Calculated properties

| Crystal | Space group | System | Theory | Remark | Axial ⁹¹Zr hyperfine coupling b (A∥ = a + 2b) [MHz] |
|---|---|---|---|---|---|
| monoclinic ZrO2 | P21/c | Cl on O's site next to Sc on Zr's site, charge -1, spin 1/2, on the O site with 3 Zr at a mean 2.09 Å, about C1 symmetry, nucleus: Zr with 7 O at 2.03 to 2.30 Å, 4.0 Å from the atom with the most spin | HSE06 | hardly checked against measurements for such a metal; the orbital term is left out, and may be large; the isotropic part lacks core polarization | 0.78 |